First-principles data

When an In atom (bonded to 5 O; 3.45 Å from the defect) at an O vacancy holding one H (charge +1; as H on metal; the missing O was bonded to 1 In and 2 Ga; nearest metals Ga at 1.9 Å, Ga at 1.9 Å, In at 2.4 Å, In at 3.4 Å and Ga at 3.5 Å) in amorphous In-Ga oxide (In:Ga = 1:1) is calculated with HSE06 on r2SCAN geometries (remark: such values missed their lab check, which had only other elements; a learned potential made the glass), the quadrupole coupling C_Q of ¹¹⁵In is 162 MHz.
We ran r2SCAN+rVV10 on the reaction O-H* + O-SiH(NMe2)2* → (O)2SiH(NMe2)* + HNMe2 (later ligand exchange; following O-H* + SiH(NMe2)3 → O-SiH(NMe2)2* + HNMe2; the grafted Si is bonded to one O of the surface) on Si(100)-(2×1), with one OH and one H on each dimer, and every OH on the same side of the row (1.18 nm² cell) (remark: may be largely strain) and found that its length of the new Si-O bond in the product is 1.65 Å.
We ran r2SCAN+rVV10//rev-vdW-DF2 on the surface step cod* + O* → cyclo[CCH2CH2CHCHCH2CH2CH]* + OH* on Rh(100) (cod: 1,5-cyclooctadiene) (remark: not checked against measurements) and found that its reaction energy (each species adsorbed separately) is -0.50 eV.
We ran PBEsol ΔSCF on r2SCAN+rVV10 geometries on a surface Hf atom (bonded to 6 O; 0.9 Å below the adsorbate-free surface's top heavy atom) beside intact adsorbed hexafluorobutadiene on bare monoclinic HfO2(001) (coverage 0.95 per nm²) (remark: its lab check passed, but had no case like this; the surface is metastable, as it has a lower form; its calibration, in a metal, may not carry over; at best metastable, as a reacted form is lower; a bond of the surface opens; less sure for a transition metal in a compound) and found that its core-level Hf 4f7/2 binding energy (from the vacuum level of the adsorbate-free surface, calibrated to one measured line) is 21.80 eV.
We ran DD-PBE0 on HSE06 geometries on a Cu-for-Ge substitution in rutile germanium oxide (charge -2, spin 1/2, about C2h symmetry, nucleus: Cu with 6 O at 1.95 to 2.05 Å, part of the defect and with the most spin) and found that its net spin on the atom (in its Voronoi cell) is 0.800 electrons.
We ran harmonic transition-state theory on rev-vdW-DF2 on scission of surface-bound Hf(HF)NF into surface-bound HfNF and HF on the Hf/N termination of HfN(100) (remark: this method missed its lab check on barriers; freeing the products takes more than this barrier; a reactant or product has no intact minimum) and found that its log10 of the forward rate constant in s⁻¹ (200 °C) is 8.9, its log10 of the forward rate constant in s⁻¹ (300 °C) is 9.6 and its log10 of the forward rate constant in s⁻¹ (400 °C) is 10.1.
When the fifth transition state in the aqueous cleavage of the Si-N bond of Si(NH2)2F-N(SiH3)2 (a cluster model of silicon nitride) by H3PO4 with H3O⁺ (3 further explicit waters, etchant at 1 mol/L, its parts already together, associative path; at this point: 2 H transfers) is calculated with ωB97M-V/SMD//B3LYP-D4, the Si-N Wiberg bond order (bond to the leaving group) is 0.59, the intrinsic atomic orbital charge on the central Si is 1.78 e and the intrinsic atomic orbital charge on the leaving N is -1.28 e.
When CH3CH(CH3)OH* → CH3CH(CH2)OH* + H* on Ru(0001) with 3.1 Me-amd per nm² (1.59 nm² cell, Me-amd: N,N'-dimethylacetamidinate) is calculated with r2SCAN+rVV10//rev-vdW-DF2 (remark: the same calculation in rev-vdW-DF2 missed its lab check on clean surfaces' barriers; the barrier may be too high, as the path starts above the reactants' lowest state), the activation barrier from the adsorbed reactant is 1.15 eV and the energy of the transition state relative to the gas-phase reactant is 0.69 eV.